First-principles data

compound; symmetry; system; method; remark; highest phonon wavenumber at q = 0 (without LO–TO splitting) [cm-1]
SrPtO3; Imma; -2% biaxial strain in the (100) plane; r²SCAN; without LO-TO splitting; 700